CoGa contact on CdZnTe$_2$(001) by r²SCAN with HSE06 band edges (remark: this method failed a lab check: a barrier's change between two contacts on one III–V crystal; this method failed a lab check: a barrier's change between two nitrides or other such compounds on Si or Ge) => Schottky barrier to the conduction band 0.39 eV, Schottky barrier to the valence band 1.09 eV